Within r2SCAN+rVV10, a C atom (in C2H5; bonded to 3 H and C) of the adsorbed product of the step ZnEt2 → ZnEt* + Et* on pristine wurtzite ZnO(10-10) (0.75 nm⁻² coverage) (remark: the product may have lower forms) is found to have a bond distance R(C–H) of 1.10 Å, a bonded C–C distance of 1.53 Å and a height z (z = 0 at the top heavy atom of the adsorbate-free surface) of 2.3 Å.
Within r2SCAN ΔSCF, the O atom (of those within 4 Å) whose 1s level changes most at an O vacancy (charge +2) in amorphous In-Ga-Zn-O (In:Ga:Zn = 1:4:1) (remark: not checked against measurements; a learned potential made the glass; without the cell's charged background, about 0.2 eV higher per unit of positive charge; most sites include a lasting rearrangement of the glass) is found to have a mean O 1s core-level binding-energy shift over 34 sites (relative to the O mean in the defect-free film) of 0.27 eV, an O 1s chemical shift with respect to the average O 1s binding energy in the defect-free film, lowest of 34 sites of -0.64 eV, an O 1s core-level binding energy shift relative to the O average in the defect-free film (maximum over 34 sites) of 1.24 eV, an O 1s XPS binding energy shift from the oxygen average of the defect-free film, mean of the 4 sites coordinated to 2 Ga and 1 Zn of 0.53 eV, an average O 1s binding energy shift of the 11 O atoms coordinated by 3 Ga, with respect to the O average in the defect-free film of 0.45 eV and an O 1s XPS binding energy shift from the oxygen average of the defect-free film, mean of the 3 sites coordinated to 1 Ga and 2 Zn of -0.12 eV.
The reaction O-H* + O-AlMe(OiPr)* → (O)2Al(OiPr)* + CH4 (later ligand exchange; following O-H* + AlMe2(OiPr) → O-AlMe(OiPr)* + CH4; the grafted Al is bonded to one O and one OH of the surface) on amorphous Ta2O5 with 4.7 OH per nm² (1.27 nm² cell) was studied in rev-vdW-DF2//r2SCAN+rVV10 (remark: r2SCAN+rVV10 missed its lab check on barriers; may be largely strain; one patch of a glass that a learned potential made), where its activation energy E_a equals 0.91 eV and its E_a,rev (from adsorbed products) equals 1.43 eV.
Within PBEsol, zinc blende Zn0.67Mg0.33O doped with Sn on 4.17% of cation sites, charge-compensated by cation vacancies on 4.17% of cation sites (zero external stress, random alloy modelled by one Zn28Mg16Sn2O48 SQS) (remark: not checked against measurements) is found to have an E − E_wz of 57.6 meV per formula unit.
Within rev-vdW-DF2//r2SCAN+rVV10, the removal of one surface atom as SiCl2(g) on Si(111) surface, reconstructed (2×2) with adatoms and rest atoms and initially bare, after adsorbing 3.9 HCl per square nanometre (1.53 nm² surface cell) (remark: not checked against measurements; a rebuilt layer, which a real surface needn't reach; an upper bound) is found to have an energy of removal at the most favourable site found, using surface ligands where any are needed of 4.55 eV.
Within ωB97M-V/SMD//B3LYP-D4 with no outer waters, the [AsO(C6H4O2)]⁻ anion in water (trigonal pyramidal, singlet, ligand bound by 2 phenolic O; ligand, in any protonation state: catecholate) is found to have an energy of the highest occupied molecular orbital of -7.795 eV, a LUMO energy (may be a diffuse state) of 1.321 eV, a continuum-model energy of solvation of -257.1 kJ/mol and a dipole moment about the center of mass of 6.62 D.
one H2S molecule on free-standing nanoporous graphene (a C10 unit of two fused rings removed, 8 edge atoms each passivated by one H) was studied in RPBE-D3(0) on r2SCAN+rVV10 geometries (remark: r2SCAN+rVV10 missed its lab check on the few such cases measured), where its E_ads (physisorption, negative = bound) equals -0.305 eV.
Within TASK, interstitial H near the interfaces of ZrO2 over SiO2 on Si(001) (interface 2 (first one between SiO2 and ZrO2), 0.4 Å into a-ZrO2, bonded to 1 O (charge +1) or 2 Zr (charge -1)) (remark: one site in one model; includes a wider rearrangement of the stack; its depth differs with its charge; the same calculation in HSE06 missed its lab check) is found to have a trap energy E_T − E_V for the +1/-1 transition, referenced to the Si valence band of 0.11 eV.
A surface Mo atom (bonded to H and 10 Mo; level with the adsorbate-free surface's top heavy atom; one of 2 alike) beside reacted SiH2(NHtBu)2 (split into C8H21N2Si (on Mo) and H (on Mo)) on bare Mo(110) surface (0.65 nm⁻² coverage) was studied in r2SCAN on r2SCAN+rVV10 geometries (remark: other products may be lower), where its Mo Bader charge (ground state) equals 0.09 e and its q_Bader(Mo) with the core hole (hole charge included) equals -0.35 e.
4H-SiC(000-1), with one H on each top C atom, after replacing 3.1 H per nm² by Br (0.98 nm² cell) was studied in RPBE//r2SCAN+rVV10 (remark: on the hexagonally stacked one of this polytype's two terraces; r2SCAN+rVV10 missed its lab check on level shifts), where its ΔE_vac vs. the unmodified surface (referenced to the potential deep in the slab) equals 1.12 eV.
Within r2SCAN, W incorporated on an interfacial Al lattice site in a commensurate Al3Sc(111)/Ti(0001) heterostructure (in place of aluminum at 3.6 Å from the interface, solute coverage of one atom per 0.87 nm², 1 surface cells matched to 4, twisted by 0°, titanium under -1.6% and -1.6% strain) (remark: not checked against measurements; an idealized interface, with no sites tried inside the Ti) is found to have an energy of the segregated solute minus that of the solute on a substitutional site in bulk Al3Sc of -0.02 eV.
Within PBEsol on HSE06 geometries, the zirconium–zinc complex (Zr_Al–Zn_Al) in alpha-Al2O3 (R-3c, rhombohedral) (charge +1, spin 1/2, about C1 symmetry, nucleus: O with 4 Al at 1.88 to 2.04 Å, 2.42 Å from the atom with the most spin) is found to have an isotropic ¹⁷O HFCC of -16.2 MHz, an anisotropic ¹⁷O hyperfine coupling constant b (A∥ = a + 2b) of -31.2 MHz, a ¹⁷O C_Q of -1.48 MHz and a Voronoi spin population of the atom of 0.194 electrons.